Calculated properties

PET-OMAD-S (machine-learned potential) run on ordered In0.2Ga0.4Al0.4As (R3m, No. 160), (11-20) facet, 8.1 Å film finished: surface energy per unit area = 0.63 J/m2
DFT-r2SCAN run on tantalum chromium selenide Ta3CrSe8, As on the Se site (site 3 of 4) in a sheet, 1 in 24 (remark: doubtful: it includes the strain energy of another functional's geometry) finished: substitution energy E_sub = 1.08 eV
HSE06@PBE run on ordered Hf0.5Zr0.5S2 (P2_1/m, No. 11) finished: theoretical minimum direct band gap = 1.822 eV
DFT-PBEsol run on ordered In0.5Ga0.5As0.5Sb0.5 (P3m1, No. 156), (11-20) facet, 6.4 Å film finished: avg. NN distance rNN = 2.561 Å, film thickness measured between the outermost atomic centers = 5.126 Å, shortest interatomic distance d_min = 2.445 Å